Formula  System  Theory  Remark  one third of the trace of the 29Si hyperfine tensor A, atom with the most spin, charge state 0 [MHz]
H interstitial close to the Si(111)/SiO₂ interface  2.0 Å from interface 2 in a-SiO₂, bonded to 1 O for q = +1 and to 1 H for q = -1  HSE06  one site in one model; the defect moves or rebonds away from this site; this method missed its lab check  -283.6